Calculated properties

crystal  symmetry  theory  energy gap from the Ce³⁺ 5d level up to the bottom of the conduction band [eV]
CaPF6Cl  P-1  PBEsol, at the excited state's structure  1.82